With transition-state theory on HSE06-D3(BJ)//r2SCAN+rVV10, we obtain for the reaction O-H* + Si(nPr)Cl3 → O-Si(nPr)Cl2* + HCl (Si(nPr)Cl3 = trichloro(propyl)silane) on a-SiO₂ (4.1 OH/nm²) (supercell area 1.45 nm², p_gas = 10 Pa) (remark: not checked against measurements; one patch of a glass that a learned potential made; the slab has a lower form) a kB T² d ln k_des/dT for the gaseous product at 250 °C of 0.40 eV and a common logarithm of k_des in s⁻¹ for the volatile product at 250 °C of 11.2.
Calculations on the reaction [C2H2N3]* + HfCl4 → Cl* + [C2H2N3]HfCl3 at a full inhibitor layer of 1,2,4-triazole (bound by triazole + NH2* → C2H2N3* + NH3; 3.4 per nm²), less one molecule per cell, on amorphous Si₃N₄, surface groups: 4.3 NH₂/nm² + 4.3 NH/nm² (supercell area 1.16 nm², p_gas = 10 Pa) with transition-state theory on r2SCAN+rVV10 (remark: not checked against measurements; its edge-sharing tetrahedra may be unusually reactive; one patch of a glass that a learned potential made; the slab has a lower form; with estimated vibrations) yield a kB T² d ln k_des/dT for the gaseous product at 250 °C of 0.79 eV, a log10(A_des / s⁻¹) for the gaseous product at 250 °C of 18.0 and a common logarithm of k_des in s⁻¹ for the volatile product at 250 °C of 10.4.